## gas-phase reaction Sb(iPr)3 → Sb(iPr)2 + iPr
CCSD(T)//PBE0-D3(BJ) results
bond dissociation enthalpy at 298 K: 224.6 kJ/mol

## gas-phase reaction Si(SH)4 → Si(SH)3 + SH
CCSD(T)//PBE0-D3(BJ) results
remark: not checked against measurements
bond dissociation enthalpy at 298 K: 358.9 kJ/mol

## gas-phase reaction W(SiMe3)Cl5 → WCl5 + SiMe3
CCSD(T)//PBE0-D3(BJ) results
remark: not checked against measurements; spin-orbit coupling is treated only roughly
bond dissociation enthalpy at 298 K: 145.8 kJ/mol

## gas-phase reaction SnMe(NMe2)3 → SnMe(NMe2)2 + NMe2
r2SCAN-D4//PBE0-D3(BJ) results
remark: not checked against measurements
bond dissociation enthalpy at 298 K: 202.7 kJ/mol

## gas-phase reaction Ta(NEt)(OtBu)3 → Ta(NEt)(OtBu)2 + OtBu
PBE0-D3(BJ) results
remark: not checked against measurements
bond dissociation enthalpy at 298 K: 473.7 kJ/mol
reaction entropy at 298 K and 1 bar: 217 J/(mol K)

## gas-phase reaction AlEt2Cl → AlEtCl + Et
PBE0-D3(BJ) results
remark: not checked against measurements
bond dissociation enthalpy at 298 K: 303.6 kJ/mol
reaction entropy at 298 K and 1 bar: 198 J/(mol K)

## gas-phase reaction SiCl3I → SiCl2I + Cl
r2SCAN-D4//PBE0-D3(BJ) results
bond dissociation enthalpy at 298 K: 427.6 kJ/mol

## gas-phase reaction TeMeI → TeMe + I
PBE0-D3(BJ) results
remark: spin-orbit coupling is treated only roughly
bond dissociation enthalpy at 298 K: 169.9 kJ/mol
reaction entropy at 298 K and 1 bar: 110 J/(mol K)

## gas-phase reaction GeCl4(NH2Me) → GeCl4 + MeNH2
PBE0-D3(BJ) results
remark: not checked against measurements
bond dissociation enthalpy at 298 K: 33.9 kJ/mol
reaction entropy at 298 K and 1 bar: 152 J/(mol K)

## the gas-phase reaction Sb(tBu)3 → Sb(tBu)2 + tBu
ωB97M-V//PBE0-D3(BJ) results
bond dissociation enthalpy at 298 K: 196.4 kJ/mol
Gibbs energy of reaction at 298 K and 1 bar: 129 kJ/mol
Gibbs energy of reaction at 500 K and 1 bar: 85 kJ/mol
Gibbs energy of reaction at 700 K and 1 bar: 41 kJ/mol

## the gas-phase reaction Zr(vinyl)4 → Zr(vinyl)3 + vinyl
PBE0-D3(BJ) results
remark: not checked against measurements
bond dissociation enthalpy at 298 K: 297.3 kJ/mol
reaction entropy at 298 K and 1 bar: 159 J/(mol K)

## gas-phase reaction Ni(CO)3(PMe3) → Ni(CO)3 + PMe3
ωB97M-V//PBE0-D3(BJ) results
remark: this method missed its lab check; unsure, as CCSD(T) disagrees
bond dissociation enthalpy at 298 K: 125.1 kJ/mol
Gibbs energy of reaction at 298 K and 1 bar: 76 kJ/mol
Gibbs energy of reaction at 500 K and 1 bar: 40 kJ/mol
Gibbs energy of reaction at 700 K and 1 bar: 4 kJ/mol

## gas-phase reaction Nb(SiH3)Cl4 → NbCl4 + SiH3
ωB97M(2)//PBE0-D3(BJ) results
remark: not checked against measurements
bond dissociation enthalpy at 298 K: 145.1 kJ/mol

## the gas-phase reaction GaCl2(NH2) → GaCl2 + NH2
CCSD(T)//PBE0-D3(BJ) results
remark: not checked against measurements
bond dissociation enthalpy at 298 K: 369.1 kJ/mol

## gas-phase reaction InHCl2 → InCl2 + H
CCSD(T)//PBE0-D3(BJ) results
remark: not checked against measurements
bond dissociation enthalpy at 298 K: 284.3 kJ/mol

## gas-phase reaction AlEt3(py) → AlEt3 + pyridine, py: pyridine
ωB97M(2)//PBE0-D3(BJ) results
remark: this method missed its lab check
bond dissociation enthalpy at 298 K: 113.8 kJ/mol

## gas-phase reaction Ti(OMe)4(AsH3) → Ti(OMe)4 + AsH3
r2SCAN-D4//PBE0-D3(BJ) results
remark: not checked against measurements; a ligand is only loosely held
bond dissociation enthalpy at 298 K: 9.7 kJ/mol

## gas-phase reaction AlPhCl2 → AlCl2 + Ph
CCSD(T)//PBE0-D3(BJ) results
remark: not checked against measurements
bond dissociation enthalpy at 298 K: 394.5 kJ/mol

## the gas-phase reaction Zr(iBu)4 → Zr(iBu)3 + iBu
r2SCAN-D4//PBE0-D3(BJ) results
remark: not checked against measurements
bond dissociation enthalpy at 298 K: 277.9 kJ/mol

## gas-phase reaction BCl3(CO) → BCl3 + CO
PBE0-D3(BJ) results
remark: this method missed its lab check
bond dissociation enthalpy at 298 K: 2.6 kJ/mol
reaction entropy at 298 K and 1 bar: 142 J/(mol K)

## gas-phase reaction Ir(MeCp)(chd) → Ir(chd) + MeCp, chd: 1,3-cyclohexadiene
ωB97M-V//PBE0-D3(BJ) results
remark: not checked against measurements
bond dissociation enthalpy at 298 K: 528.4 kJ/mol
Gibbs energy of reaction at 298 K and 1 bar: 463 kJ/mol
Gibbs energy of reaction at 500 K and 1 bar: 418 kJ/mol
Gibbs energy of reaction at 700 K and 1 bar: 373 kJ/mol

## gas-phase reaction Ru(EtCp)Et(CO)2 → Ru(EtCp)(CO)2 + Et
PBE0-D3(BJ) results
remark: not checked against measurements
bond dissociation enthalpy at 298 K: 209.4 kJ/mol
reaction entropy at 298 K and 1 bar: 204 J/(mol K)

## gas-phase reaction MoCl3(NH2)2 → MoCl3(NH2) + NH2
ωB97M(2)//PBE0-D3(BJ) results
remark: not checked against measurements
bond dissociation enthalpy at 298 K: 254.0 kJ/mol

## gas-phase reaction CrO2Cl2 → CrOCl2 + O
r2SCAN-D4//PBE0-D3(BJ) results
remark: not checked against measurements
bond dissociation enthalpy at 298 K: 455.2 kJ/mol

## gas-phase reaction MnCp(CO)2(PEt3) → MnCp(CO)(PEt3) + CO
ωB97M(2)//PBE0-D3(BJ) results
remark: this method missed its lab check; the functionals disagree widely; far from the other functionals
bond dissociation enthalpy at 298 K: 320.8 kJ/mol

## gas-phase reaction SeI2 → SeI + I
r2SCAN-D4//PBE0-D3(BJ) results
remark: spin-orbit coupling is treated only roughly
bond dissociation enthalpy at 298 K: 144.9 kJ/mol

## gas-phase reaction HfI(OMe)3 → HfI(OMe)2 + OMe
ωB97M(2)//PBE0-D3(BJ) results
remark: not checked against measurements
bond dissociation enthalpy at 298 K: 498.4 kJ/mol

## gas-phase reaction GeH3(OtBu) → GeH3 + OtBu
ωB97M(2)//PBE0-D3(BJ) results
remark: not checked against measurements
bond dissociation enthalpy at 298 K: 370.9 kJ/mol

## gas-phase reaction SbMe2(NMe2) → SbMe2 + NMe2
r2SCAN-D4//PBE0-D3(BJ) results
remark: not checked against measurements
bond dissociation enthalpy at 298 K: 196.2 kJ/mol

## gas-phase reaction AlCl3(OH2) → AlCl3 + H2O
PBE0-D3(BJ) results
remark: this method missed its lab check
bond dissociation enthalpy at 298 K: 110.1 kJ/mol
reaction entropy at 298 K and 1 bar: 127 J/(mol K)

## gas-phase reaction CrCp2 → CrCp + Cp
ωB97M(2)//PBE0-D3(BJ) results
remark: not checked against measurements; far from the other functionals; a ground state's spin is unsure
bond dissociation enthalpy at 298 K: 455.3 kJ/mol

## gas-phase reaction Mo(MeCp)(CO)2(NO) → Mo(CO)2(NO) + MeCp
PBE0-D3(BJ) results
remark: not checked against measurements
bond dissociation enthalpy at 298 K: 476.7 kJ/mol
reaction entropy at 298 K and 1 bar: 215 J/(mol K)